First-principles data

Formula	Space group	Theory	avg. Bader vol. (Rb) [Å^3]	avg. Bader vol. (K) [Å^3]	avg. Bader vol. (Os) [Å^3]	avg. Bader vol. (O) [Å^3]
ordered Rb₀.₅K₀.₅OsO₄	#119	r2SCAN	25.7	20.1	13.5	19.7